ScOCl (P-6m2) | r²SCAN+rVV10 | density: 3.02 g/cm³ | energy above competing phases: 266 meV/atom | cohesive energy: 5.87 eV/atom